DFT results

When the (100) surface of Ta2VRu5 intermetallic (space group Pbam) (10.7 Å slab) is calculated with BEEF-vdW (remark: doubtful: it includes the strain energy of another functional's geometry), the γ_surf is 2.95 J/m^2.
When the (100) surface of PdCuGa intermetallic (space group I4mm) (6.2 Å slab) is calculated with DFT-r2SCAN, the γ_surf is 1.39 J/m^2.